First-principles data

According to HSE06 (partly with r²SCAN force constants) + T-matrix and Boltzmann transport, substitutional Cr on the C site (CrC) in 4H-silicon carbide in P6_3mc (4H polytype, quasi-cubic (k) C site, charge +1, 3 unpaired electrons, Cr relaxed off the site, like an interstitial beside a vacancy, no free-carrier scattering, 1e20 defects/cm³) (remark: the same calculation in r2SCAN missed its lab check on dopants that give free carriers; the defect's scattering is probably a little low; leaves out scattering by the defect's spin or reorientation; from a small supercell, whose images affect the defect strongly) has a 300 K lattice thermal conductivity k⊥c of 162 W/mK and a κL ∥ c at 300 K of 152 W/mK.